Computed values

formula; space group; system; method; remark; substitutional energy [eV]
Sn7Ti10; P-31m, #162; molybdenum on the titanium site (14-fold site), 1 out of 20; r2SCAN+SOC; -; 0.75
B1 magnesium selenide; -; phosphorus on the magnesium site, 1 out of 16; SCAN+rVV10; -; 4.83
La2ZnPtO6; C2/m; Li substituting for Zn, 1 in 4; WC; doubtful: it includes the strain energy of another functional's geometry; -0.37
ordered Hf1.5Ti1.5WSi4; Pm, #6; indium on the silicon site (site 8 of 8), 1 out of 16; DFT (PBEsol); -; 1.59
MgB7; C2/m; Be substituting for Mg (2-fold site), 1 in 8; DFT (PBEsol); -; 1.45
Al2Ti; I4_1/amd, #141; antimony on the titanium site, 1 out of 8; PET-OMat-S (machine-learned potential); -; 2.63
MoNi3; P63/mmc; W substituting for Mo, 1 in 6; MACE-MPA-0 (machine-learned potential); -; -0.04
ordered TaW0.5Mo0.5N2; P2/m, #10; hafnium on the tantalum site (site 2 of 2), 1 out of 8; PET-OMat-S (machine-learned potential); -; -0.88